First-principles data

monoclinic HfO2 (P21/c), Mn on Hf's site, charge -1, spin 2, about C1 symmetry, nucleus: O with 1 Mn at 1.88 Å and 2 Hf at 2.05 to 2.12 Å, 1.88 Å from the atom with the most spin / DD-PBE0 on HSE06 geometries / ¹⁷O Fermi contact term: 1.37 MHz / uniaxial hyperfine constant b of the oxygen-17 nucleus (A∥ = a + 2b): 2.28 MHz / quadrupolar coupling constant χ of oxygen-17: -3.44 MHz / atomic spin population (Voronoi partitioning): 0.009 electrons
alpha-quartz SiO2 (P3221), N on O's site next to N on O's site, charge +1, spin 1/2, about C1 symmetry, nucleus: O with 2 Si at 1.60 to 1.62 Å, 2.74 Å from the atom with the most spin / HSE06 / ¹⁷O Fermi contact term: -3.93 MHz / uniaxial hyperfine constant b of the oxygen-17 nucleus (A∥ = a + 2b): -3.86 MHz / quadrupolar coupling constant χ of oxygen-17: -5.42 MHz / nuclear quadrupole coupling asymmetry η: 0.27 / atomic spin population (Voronoi partitioning): 0.020 electrons / s contribution to the site's PAW-sphere spin magnetisation: 0.001 electrons
α-Al2O3, vacancy-carbon pair (VAl–CAl), charge 0, spin 1, about C1 symmetry, nucleus: O with 3 Al at 1.87 to 1.94 Å, 5.09 Å from the atom with the most spin / DD-PBE0 on HSE06 geometries (remark: the ground state is unsure) / ¹⁷O Fermi contact term: -28.9 MHz / uniaxial hyperfine constant b of the oxygen-17 nucleus (A∥ = a + 2b): -63.7 MHz / quadrupolar coupling constant χ of oxygen-17: -13.9 MHz / atomic spin population (Voronoi partitioning): 0.824 electrons
Ga1 In1 O4 Zn1 (P2/m, monoclinic), lithium-on-zinc substitution (LiZn), Ga and Zn ordered in rows, charge 0, spin 1/2, about C1 symmetry, nucleus: O with 1 Ga at 1.91 Å, 1 Li at 2.03 Å and 1 Zn at 2.03 Å, with the most spin / DD-PBE0 on HSE06 geometries / ¹⁷O Fermi contact term: -49.9 MHz / uniaxial hyperfine constant b of the oxygen-17 nucleus (A∥ = a + 2b): -127 MHz / quadrupolar coupling constant χ of oxygen-17: -13.8 MHz / atomic spin population (Voronoi partitioning): 0.843 electrons